AgZn6Al5 (space group C2/m) / r²SCAN / wavelength (dip in reflectance): 550 nm / reflectance (dip in reflectance): 78 %
VMnRb$_{2}$F$_{6}$ (space group Fm$\bar{3}$m) / r2SCAN+U / effective density of valence states at 300 K: 3.7e+21 per cm³ / distance to the next valence band of its spin: 0.00 eV / distance to the valence top of the other spin: 2.08 eV
Pu$_{3}$Ce$_{4}$O$_{12}$ (space group P$\bar{1}$) / r2SCAN+U / volume: 15.5 Å³/atom
Mn2Al5 (space group C2/m) / r²SCAN / volume: 14.5 Å³/atom
CaYPtCu (space group F-43m) / r²SCAN / interband ε2 (3 eV): 7.1 / interband ε2 (5 eV): 8.1
CaAg5In7 (space group Imm2) / r²SCAN / volume: 21.9 Å³/atom
SeS$_{2}$ (selenium disulphide) (space group P1) / r2SCAN+rVV10 / nearest neighbours (S–S): 1.96 Å / nearest neighbours (Se–S): 2.18 Å
Ca4Ni2RuC5 (space group C2/m) / r²SCAN / elastic constant (C46): 1.4 GPa
C17H20O3 (space group P-1) / r2SCAN+rVV10 / mean Bader charge (C): 0.17 e / mean Bader charge (H): 0.03 e / mean Bader charge (O): -1.19 e
ordered TiPdAuIn$_{0.5}$Al$_{0.5}$ (space group P$\bar{4}$m2) / r²SCAN / permittivity at 633 nm (ε1): 3.8 / permittivity at 633 nm (ε2): 12
ZnBaCl$_{4}$ (space group Pnna) / r2SCAN+rVV10 / elastic constant (C11): 53.6 GPa / elastic constant (C12): 21.3 GPa / elastic constant (C13): 22.0 GPa / elastic constant (C22): 36.2 GPa / elastic constant (C23): 14.6 GPa / elastic constant (C33): 44.5 GPa
Pd$_{6}$TiMg (space group P4/mmm) / r²SCAN / electrons per atom (filled shells, Ti 3d): 2.7 / band centre from the Fermi level (filled shells, Ti 3d): -2.44 eV / electrons per atom (filled shells, Pd 4d): 9.4 / band centre from the Fermi level (filled shells, Pd 4d): -2.79 eV
PtSe2Br2 (space group C2/m) / r2SCAN+rVV10 / mean Bader charge (Pt): 0.31 e / mean Bader charge (Se): 0.14 e / mean Bader charge (Br): -0.29 e
Pd$_{4}$Ca$_{2}$As$_{3}$ (space group I$\bar{4}$m2) / r²SCAN / nearest neighbours (Pd–As): 2.38 Å / nearest neighbours (Ca–As): 3.17 Å
RhNi$_{4}$Ti (space group P6/mmm) / r²SCAN / mean interband ε2 from 800 to 2500 nm: 52
HgLiNa$_{2}$F$_{6}$ (space group P1) / HSE06 / sizes of the largest moments within atomic spheres (Hg): 0.35 μB / sizes of the largest moments within atomic spheres (F): 0.17 μB